Simulation summary

We ran PBEsol (partly with r2SCAN force constants) + T-matrix and Boltzmann transport on the O vacancy in ZnInGaO$_4$ (R3m) (ordered crystal model, O site in a 3 Ga/1 Zn coordination shell, defect charge q = +2, N$_{def}$ = 1×10^20 cm^-3, phonon-electron scattering omitted) (remark: the same calculation in r2SCAN missed its lab check on dopants that give free carriers; the defect's scattering is probably a little low; the change in the bonds probably reaches beyond the atoms calculated; the real, disordered material conducts heat much less well; a lower structure may have been missed; this charge state may not be the stable one) and found that its mode-averaged phonon-defect scattering rate at ν = 0.5 THz is 0.040 ns⁻¹, its mode-averaged phonon-defect scattering rate at ν = 1 THz is 0.58 ns⁻¹, its mode-averaged phonon-defect scattering rate at ν = 1.5 THz is 2.9 ns⁻¹, its mode-averaged phonon-defect scattering rate at ν = 2 THz is 9.9 ns⁻¹, its mode-averaged phonon-defect scattering rate at ν = 3 THz is 67 ns⁻¹ and its mode-averaged phonon-defect scattering rate at ν = 4 THz is 88 ns⁻¹.
We ran HSE on an O vacancy near the monoclinic-HfO$_2$(001)/amorphous-SiO$_2$ interface (site 3.4 Å inside monoclinic HfO$_2$, counted from interface 1, coordinated to 3 Hf) (remark: one site in one model; a metastable level; the defect moves or rebonds away from this site; a nearby site is lower; a lower state of another sort isn't counted; this method missed its lab check) and found that its E$_t$ − E$_V$ (+2/+1, m-HfO$_2$) is 4.75 eV, its (+2/+1) charge transition level below the CBM of monoclinic HfO$_2$ is 0.93 eV, its +2/+1 CTL referenced to the VBM of amorphous SiO$_2$ is 5.30 eV and its conduction band minimum of amorphous SiO$_2$ minus the (+2/+1) charge transition level is 2.17 eV.
We ran B2GP-PLYP-D3(BJ)//ωB97X-D3(BJ) on the gas-phase dissociative ionization e⁻ + GeH3(tBu) → GeH3 + tBu⁺ + 2 e⁻ (remark: not checked against measurements) and found that its reaction threshold energy from thermochemistry at 0 K is 9.69 eV.
When an O atom (bonded to 3 In and 1 Ga; 3.67 Å from the defect) at interstitial H (charge -1; as H on metal; nearest metals In at 1.9 Å, In at 2.3 Å, In at 2.7 Å, In at 3.2 Å and Ga at 3.4 Å) in amorphous In-Ga mixed oxide with a molar In-to-Ga ratio of 1:1 is calculated with r²SCAN (remark: not checked against measurements; a learned potential made the glass; usually not the lowest form at this charge; without the cell's charged background, about 0.2 eV higher per unit of positive charge; with the core hole its sign may differ), the initial-state O 1s core-level binding energy shift relative to the O average in the defect-free film is -0.02 eV and the O 1s binding energy shift in the initial-state approximation, relative to the same atom without the defect is -0.06 eV.
When the gas-phase reaction Ti(C5Me5)(OiPr)3 → Ti(C5Me5)H(OiPr)2 + Me2CO is calculated with transition-state theory on PBE0-D3(BJ) (remark: not checked against measurements), the log10 k$_{uni}$ (s⁻¹) in the high-pressure limit at 200 °C is -10.8, the log10 k$_{uni}$ (s⁻¹) in the high-pressure limit at 300 °C is -6.6 and the log10 k$_{uni}$ (s⁻¹) in the high-pressure limit at 400 °C is -3.6.
When the gas-phase ion-pair formation e⁻ + LaCl3(NCMe) → LaCl3⁻ + MeCN⁺ + e⁻ (NCMe: acetonitrile) is calculated with PBE0-D3(BJ)//ωB97X-D3(BJ) (remark: not checked against measurements), the reaction threshold energy from thermochemistry at 0 K is 11.46 eV.
We ran rev-vdW-DF2 on the reaction SiCl2CH3* → SiClCH3* + Cl* on Ru/Si-terminated CsCl-type RuSi(110) (remark: not checked against measurements) and found that its energy of reaction with all species adsorbed separately is 0.47 eV.
We ran r²SCAN on P63mc 4H-SiC with 1.56% substitution of Si by Ga (7.6×10²⁰ cm⁻³) (periodic array of neutral dopants, site beside 4 C (hexagonal), at the undoped r2SCAN lattice, site symmetry 3m) (remark: not checked against measurements; another form is close in energy, and other methods may prefer it) and found that its relative change in lattice parameter c on relaxing the cell is 0.153 %, its lattice strain ε$_{⊥c}$ for an unconstrained cell is 0.085 %, its linear lattice strain per unit dopant concentration is 1.42 Å^3 and its calculated band gap change due to dopant-induced lattice strain alone is -0.003 eV.
When atomic H adsorbed on α-quartz SiO2(0001) with 9.7 F per nm² (surface coverage 0.70 /nm²) is calculated with ωB97M-V//r2SCAN+rVV10 (remark: not checked against measurements), the adsorption energy (negative if bound) is 0.04 eV and the E$_{ad}$ referenced to 0.5 H$_2$ is 2.40 eV.
When the gas-phase reaction BH2Br → BH + HBr is calculated with ωB97M(2)//PBE0-D3(BJ) (remark: not checked against measurements; the saddle lies below the separated products), the ΔH^‡(298 K), single step is 426.8 kJ mol⁻¹.
When tetrakis(dimethylamido)zirconium adsorbed on Cu$_2$O(100) with a bridging OH density of 5.6 nm⁻², as a model of the native oxide on Cu (slab cell with a surface area of 1.43 nm²) is calculated with transition-state theory on HSE06-D3(BJ)//r2SCAN+rVV10 (remark: not checked against measurements; includes a rearrangement of the surface), the Arrhenius activation energy E$_a$,des for desorption of the intact molecule, T = 250 °C is 1.42 eV, the common logarithm of k$_{des}$ in s⁻¹ for the molecularly adsorbed species leaving intact at 150 °C is 6.2, the common logarithm of k$_{des}$ in s⁻¹ for the molecularly adsorbed species leaving intact at 250 °C is 9.4 and the common logarithm of k$_{des}$ in s⁻¹ for the molecularly adsorbed species leaving intact at 350 °C is 11.6.
We ran HSE06 on HSE06+D3(BJ) geometries on a B atom (bonded to 3 N at 1.44 Å; 1.8 Å into the h-BN from the interface) in a stack of h-BN on monolayer MoS2 (remark: one small model of the interface) and found that its ground-state IAO charge of B is 0.45 e.
When the reaction CHCCHC(C)CHC* → CCHC(C)CHC* + CH* on Ru(10-11) is calculated with harmonic transition-state theory on RPBE//rev-vdW-DF2, the base-10 logarithm of the forward reaction rate constant in s⁻¹ at 200 °C is 6.1, the base-10 logarithm of the forward reaction rate constant in s⁻¹ at 300 °C is 7.3, the base-10 logarithm of the forward reaction rate constant in s⁻¹ at 400 °C is 8.1 and the log10(k$_{rev}$/s⁻¹) at 300 °C, per site at unit coverages is -1.8.
We ran scalar-relativistic Hartree-Fock on a pair of neutral N and Pt atoms in vacuum (lowest electronic state found, relative to the separated-atom limit) (remark: not checked against measurements) and found that its interaction energy ΔE$_{int}$ at 0.5 Å is 834.0 eV, its interaction energy ΔE$_{int}$ at 0.6 Å is 458.9 eV and its interaction energy ΔE$_{int}$ at 0.7 Å is 254.9 eV.
When SiH$_4$ adsorbate on OH/NH-terminated β-Si$_3$N$_4$(0001) (6.0 OH nm⁻², 6.0 NH nm⁻²) (undissociated, 0.67 molecules/nm²) is calculated with RPA+rSE@PBEsol//r2SCAN+rVV10 (remark: not checked against measurements; the surface is metastable, as it has a lower form), the adsorption energy (negative if bound) is -0.26 eV.
We ran GGA-PBEsol on P21/c Hf$_{0.5}$Zr$_{0.5}$O$_2$ with 6.25% of the cations replaced by Pb, charge-balanced by O vacancies at 3.12% site concentration (cell and ions relaxed to zero stress, single Hf$_{15}$Zr$_{15}$Pb$_2$O$_{62}$ SQS cell) (remark: not checked against measurements) and found that its shortest lattice parameter of the pseudocubic cell is 5.091 Å, its intermediate axis length of the pseudocubic unit cell is 5.230 Å and its longest pseudocubic lattice constant is 5.284 Å.
When an In atom (with a share of the trapped electrons; neighbours O at 2.15, 2.16, 2.35 and 2.35 Å; nearest metal Zn at 2.96 Å; 1.63 Å from the defect) at an O vacancy holding one H (charge -1; as H on metal; the missing O was bonded to 1 Ga and 2 Zn; nearest metals In at 1.6 Å, In at 1.8 Å, Zn at 1.9 Å, Zn at 3.5 Å and In at 3.6 Å) in amorphous In-Ga-Zn oxide (In:Ga:Zn = 5:1:3) is calculated with HSE06 on r2SCAN geometries (remark: such values missed their lab check, which had only other elements; a learned potential made the glass; it may ionize in a larger cell; metals trap two of the electrons, and in HSE06 such forms are almost never as stable as charge +1), the ¹¹⁵In C_Q is 166 MHz and the asymmetry parameter of the nuclear quadrupole interaction is 0.40.
We ran r²SCAN on interstitial O at the asymmetric 33.6° grain boundary (-2 -13 5)/(-3 -3 2) (Σ33) in bcc Mo (site ranked 37 of 90 from the most stable by a learned potential, 0.72 solute atoms per nm²) and found that its nearest-neighbor O-Mo distance (shortest) is 2.04 Å, its Bader charge of the O solute is -1.24 e and its Voronoi cell volume of the O solute is 11.6 Å^3.
We ran r²SCAN on Ga$_{Al}$ in alpha-Al$_2$O$_3$ (R$\bar{3}$c) (charge 0, atom: Al with 6 O at 1.85 to 1.97 Å, 3.5 Å from the defect) and found that its Al Bader charge q (ground state) is 2.52 e and its shift in the QTAIM atomic charge of Al from its value in the defect-free crystal is 0.00 e.
We ran r2SCAN+rVV10 on the reaction SbH* → Sb* + H* (decomposition of an adsorbed fragment; the group's H moves to a surface Si atom that is two bonds from its site) bridging the two atoms of one dimer (Si and Si) on Si(001) 2×1 surface without co-adsorbates (lateral cell area of 2.36 nm²) (remark: not checked against measurements) and found that its reaction energy ΔE is -0.47 eV.
When N$_{i}$ in monoclinic ZrO$_2$ (P2$_1$/c) (charge -2, spin 1/2, about C1 symmetry, nucleus: Zr with 7 O at 2.08 to 2.40 Å and 1 N at 2.12 Å, 2.12 Å from the atom with the most spin) is calculated with DD-PBE0 on HSE06 geometries (remark: this charge is never the stable one; the isotropic part lacks core polarization), the axial hyperfine parameter b of ⁹¹Zr (defined by A∥ = a + 2b) is 0.23 MHz.
We ran transition-state theory on HSE06-D3(BJ)//r2SCAN+rVV10 on the reaction N-AlCl2* + N2H4 → N-AlCl(NHNH2)* + HCl (co-reactant's ligand exchange; following N-H* + AlCl3 → N-AlCl2* + HCl; the grafted Al is bonded to one N and two NH2 of the surface) on AlN (10$\bar{1}$0) surface, NH$_2$:Al = 1:1 and H:N = 1:1 in the top layer, NH$_2$ on Al and H on N (lateral cell area of 0.93 nm²) (remark: r2SCAN+rVV10 missed its lab check on barriers; a higher saddle may lie on the way; the products lie above the transition state) and found that its log10 of the surface reaction rate constant in s⁻¹, starting from the adsorbed state, at 300 °C is 3.1 and its log10 of the surface reaction rate constant in s⁻¹, starting from the adsorbed state, at 400 °C is 4.3.
We ran LAK on r2SCAN geometries on an O atom (bonded to 1 In, 1 Ga and 1 Zn; 2.80 Å from the defect) at an O vacancy holding one H (charge +1; as H on metal; the missing O was bonded to 1 In, 2 Ga and 1 Zn; nearest metals Ga at 1.8 Å, Ga at 2.1 Å, In at 2.2 Å, Zn at 2.4 Å and Zn at 3.6 Å) in a-InGaZnO (In:Ga:Zn = 1:2:1) (remark: such values missed their lab check; a learned potential made the glass) and found that its C_Q(¹⁷O) is 4.65 MHz.
We ran scalar-relativistic r2SCAN on a pair of neutral Ru and Re atoms in vacuum (screened-to-unscreened ratio of the internuclear potential, for the lowest state found) (remark: not checked against measurements) and found that its screening function at r = 0.35 Å is 0.0806, its screening function at r = 0.4 Å is 0.0630, its screening function at r = 0.45 Å is 0.0493, its screening function at r = 0.5 Å is 0.0386, its screening function at r = 0.6 Å is 0.0248 and its screening function at r = 0.7 Å is 0.0165.
When gaseous GaMe3(NH3) (name: amminetrimethylgallium) is calculated with PBE0-D3(BJ)//ωB97X-D3(BJ) (remark: not checked against measurements; the ion is at best metastable), the vertical detachment energy (VDE) of the anion as a loosely bound fragment complex is 0.83 eV.
We ran RPA on r2SCAN's orbitals on an additional sodium atom in the amorphous Si$_2$N$_2$O matrix (total charge +1, sample mean over the set of cells) (remark: not checked against measurements; a learned potential made the glass; the guest binds to a flaw of the glass in some cells; from 1 of 3 cells) and found that its change from r2SCAN in the barrier to migrate 10 Å from the lowest site is 0.01 eV.
When the aqueous cleavage of the Si-O bond of Si(OH)-O at a corner of the cage Si4O6, whose other corners bear H (a cluster model of SiO2) by acid hydrolysis with H3O⁺ (microsolvated by 3 extra waters, 1 mol/L etchant, associative route) is calculated with ωB97M-V/SMD//B3LYP-D4 (remark: this method missed its lab check; probably too high, as the hydronium must stay beside the bond), the largest free energy barrier at 25 °C measured from the reactants or any preceding minimum is 67.9 kJ mol⁻¹, the lg(k/s⁻¹) per bond from Eyring theory at 25 °C and c(etchant) = 1 mol/L is 0.9 and the per-bond log_10(k$_{TST}$/L mol⁻¹ s⁻¹) at 25 °C in the dilute limit is 0.9.
When Rh(cyclo[CCHCHCHCH])* → Rh* + cyclo[CCHCHCHCH]* on Al/Rh-terminated RhAl(110) is calculated with rev-vdW-DF2 (remark: the saddle has no imaginary mode on a rigid slab), the Rh-C bond length in the transition state (breaking bond) is 2.71 Å, the net QTAIM charge on the adsorbate in the transition state is -1.64 e and the zero-point energy correction to the forward activation energy is -0.04 eV.
When an unsupported (101) nanosheet comprising 8 cationic layers of orthorhombic Pca21-HfO$_2$ (polar c axis, 1×2 supercell, 1 OH⁻ adsorbed on the positive surface and as many H⁺ on the negative surface per 73 Å² cell) is calculated with r2SCAN+rVV10 (remark: not checked against measurements), the cation-plane spacing d(7–8), numbered inwards from the face at the positive end of the polarisation is 1.608 Å.
We ran r2SCAN+rVV10 on a free-standing (0001) film of 6 cation layers cut from α (corundum, R-3c) Ga2O3 (indexed on a 5.0 × 5.0 × 13.4 Å cell, with 2 H2O taken up on each face per 22 Å² cell) (remark: not checked against measurements) and found that its mean cation–anion bond length in cation layer 1 (numbered from the surface, average of the two faces) is 1.911 Å, its mean cation–anion bond length in cation layer 2 (numbered from the surface, average of the two faces) is 1.984 Å and its mean cation–anion bond length in cation layer 3 (numbered from the surface, average of the two faces) is 1.984 Å.
We ran optB88-vdW//rev-vdW-DF2 on CH$_2$CHCCH(a) → CHCHCCH(a) + H(a) on CoSi$_2$(110)-Co/Si (remark: the same calculation in rev-vdW-DF2 missed its lab check) and found that its activation energy from the adsorbed reactant is 0.83 eV and its transition-state energy referenced to the vapor-phase reactant is -1.90 eV.
We ran rev-vdW-DF2 on gaseous YC12H42N3Si6 in the saturated vapor over solid Y2(C4H14NSi2)6 (C4H14NSi2 has SMILES C[SiH](C)[N-][SiH](C)C) (molecular solid, space group: P$\bar{1}$, formula units per primitive cell: 2) (remark: this method missed its lab check on differences between like compounds; melting and decomposition are ignored; this method overstates metal-organics' vapor pressures, on average over tenfold; this functional's sublimation energies depend on the pseudopotentials) and found that its mole fraction at the temperature giving a vapor pressure of 1 Torr is 1.